[ωB97M-V/SMD//B3LYP-D4] the aqueous cleavage of the Si-O bond of Si-OH at a corner of the cage Si4O6, whose other corners bear H (a cluster model of SiO2) by F⁻, 3 further explicit waters, etchant at 1 mol/L, associative path (remark: this method missed its lab check): electronic energy change from the isolated reactants to intermediate 3 (adduct) = -70.8 kJ mol⁻¹, electronic energy of TS4 (Si–O bond cleavage) relative to the separated reactants = -58.5 kJ mol⁻¹
[ωB97M-V/SMD//B3LYP-D4] Si–N bond-breaking reaction between OH⁻ and a cluster mimicking silicon nitride (SiF3-NHSiH3) under aqueous conditions, 3 extra explicit H2O, [etchant] = 1 M, associative pathway (remark: this method missed its lab check): electronic energy change from the isolated reactants to intermediate 3 (adduct) = -113.3 kJ mol⁻¹, electronic energy of TS4 (Si–N bond cleavage) relative to the separated reactants = -111.6 kJ mol⁻¹, ΔE_elec of the product complex vs. separated reactants = -174.7 kJ mol⁻¹
[ωB97M-V/SMD//B3LYP-D4] the aqueous cleavage of the Si-N bond of Si(NH2)(OH)2-N(SiH3)2 (a cluster model of silicon nitride) by water (helped by H3PO4), 3 further explicit waters, etchant at 1 mol/L, associative path (remark: this method missed its lab check): electronic energy change from the isolated reactants to intermediate 3 (adduct) = -98.0 kJ mol⁻¹, electronic energy of TS4 (Si–N bond cleavage) relative to the separated reactants = -85.8 kJ mol⁻¹, ΔE_elec of the product complex vs. separated reactants = -97.6 kJ mol⁻¹
[ωB97M-V/SMD//B3LYP-D4] aqueous cleavage of the Si-O bond of SiF3-OB(OH)3⁻ (a cluster model of borosilicate glass) by water, neat H₂O, associative path, 3 added explicit H₂O (remark: this method missed its lab check): electronic energy change from the isolated reactants to intermediate 3 (adduct) = -55.8 kJ mol⁻¹, ΔE_elec of the product complex vs. separated reactants = -64.5 kJ mol⁻¹